Calculations on gaseous MnCp(CO)2(NCMe)⁺ (doublet, cation of: (acetonitrile)dicarbonyl(cyclopentadienyl)manganese) with B2GP-PLYP-D3(BJ)//ωB97X-D3(BJ) yield a relative electronic energy of the sextet state with respect to the doublet of 0.75 eV.